{"formula": "cubic HfPd3", "sg": "Pm-3m", "xc": "optB88-vdW", "density of states within about 0.4 eV of the Fermi level [states/eV per atom]": 0.630}
{"formula": "monoclinic CoCu2Sc3", "sg": "P2/m", "xc": "GGA-PBEsol", "density of states within about 0.4 eV of the Fermi level [states/eV per atom]": 0.704, "spin polarisation near the Fermi level [%]": 0.09, "largest spin moment on one atom [μB]": 0.270}
{"formula": "monoclinic AlO4Ru", "sg": "P2_1/c", "xc": "PBEsol+SOC", "density of states within about 0.4 eV of the Fermi level [states/eV per atom]": 0.556, "largest spin moment on one atom [μB]": 0.464, "largest orbital moment on one atom, in size [μB]": 0.016}
{"formula": "monoclinic Ca4NiRu3Zn2", "sg": "Cm", "xc": "GGA-PBEsol", "density of states within about 0.4 eV of the Fermi level [states/eV per atom]": 0.630, "shear modulus (Hill average) [GPa]": 37.23, "Young's modulus (Hill average) [GPa]": 96.86, "highest zone-centre vibration of the computed cell [cm⁻¹]": 252.4, "energy of mixing from Ca2ZnNi2 and Ca2ZnRu2 in the Immm structure [meV/atom]": 29.3, "Poisson's ratio (Hill average)": 0.301}